Calculations on the (107) surface of Pd4Cu3Al2 [I4/mmm] with r2SCAN meta-GGA yield a work function of 4.8 eV.